| Formula | Case | Method | Bonded Si–N distance [Å] | Shortest Si–C bond [Å] | Length of the longest silicon–carbon bond [Å] | z coordinate relative to the highest non-hydrogen atom of the slab without adsorbate [Å] |
|---|---|---|---|---|---|---|
| bare zinc-blende ZnS(110) | Si atom (bonded to N and 3 C) of intact adsorbed SiMe3(NMe2), coverage 0.82 per nm² | r2SCAN+rVV10 | 1.82 | 1.86 | 1.87 | 3.3 |